DFT results

SeZn, Li_{Zn}–In_{Zn}, charge 0, atom: Se with 2 Zn at 2.45 Å, 1 Li at 2.49 Å and 1 In at 2.55 Å, 2.5 Å from the defect | r2SCAN ΔSCF (remark: such values missed their lab check, which had only other elements) | core-level Se 3d binding-energy shift (relative to the perfect crystal): -0.02 eV | initial-state part of the Se 3d shift (relative to the perfect crystal): -0.04 eV | final-state (screening) part of the Se 3d shift (relative to the perfect crystal): 0.02 eV